Simulation summary

PET-MAD-S 1.6 (machine-learned potential) gives Li2TaNbO6 [R3] (-0.75% uniaxial strain along [0001]) an energy relative to the unstrained cell of 0.393 meV/atom and a uniaxial stress, positive in tension of -1.565 GPa.

DFT (r2SCAN) predicts that C15 SrPd2 has a density of states within about 0.2 eV of the Fermi level of 0.371 states/eV per atom.

PBEsol+U predicts that ScCu3In2O6 [C2/m] (ε_[010] = +0.5%, uniaxial) (remark: doubtful) has a hole mass (harmonic mean over directions) of 2.732 m_e.

DFT (r2SCAN) gives tungsten triselenide [P6/mmm] a density of states within about 0.4 eV of the Fermi level of 0.673 states/eV per atom.

DFT (r2SCAN) predicts that rock-salt calcium monoselenide has a volume of 26.1 Å³/atom.

In the lab, ZrSiO4 (amorphous) shows a band gap of 6.0 eV. GW (G0W0 from PBE) predicts that zirconium orthosilicate [Cmmm] has a computed band gap of 3.13 eV.

GW (G0W0 from PBE) predicts that ordered RuGe0.75Si0.25 [R3] (remark: doubtful: the step to a band edge, which was taken from another method's bands, may not hold here) has a computed band gap of 0.29 eV.

SevenNet-0 (machine-learned potential) predicts that PdPtAsI [P3m1] (remark: without LO-TO splitting) has a highest zone-center phonon frequency of 170 cm-1.

PET-MAD-S 1.6 (machine-learned potential) predicts that SrZrPt4 [F-43m] (-0.75% (110) biaxial strain) has an energy relative to the unstrained cell of 1.079 meV/atom and a mean in-plane stress, positive in tension of -1.258 GPa.

DFT (r2SCAN) predicts that In5GaPAs5 [Cm] has a computed band gap of 0.30 eV.

As measured, GaF3 (R-3c) has a band gap of 9.8 eV. HSE06@PBE predicts that GaF3 [R-3c] has a computed smallest direct gap of 7.452 eV.

DFT (PBEsol) gives In2GaAlO6 [P-6m2] (ε_[0001] = +2.25%, uniaxial) a static dielectric constant of 11.9.